Computed values

| Crystal | Symmetry | System | Functional | Remark | Result |
|---|---|---|---|---|---|
| YInGa2Al2N6 | Cm | - | SevenNet-0 (machine-learned potential) | - | polycrystalline transverse sound velocity 3.469 km s⁻¹; Debye temperature from elastic constants 489.8 K |
| NiCuAl | Cm | (010) surface, 5.5 Å film | GGA-PBE | - | work function φ 4.32 eV |
| InAl5P6 | P3m1 | neutral Al vacancy (site 1 of 5), 48-atom cell | RPBE | doubtful: the moment doesn't fit the electron count, so bands are partly filled on this k-mesh | net μ_spin per cell 1.444 μB; maximum local spin moment 0.168 μB |
| Mg3ZnTe4 | P-43m, #215 | I_Te center, 1 in 16 | r²SCAN | doubtful | energy of substitution 1.30 eV |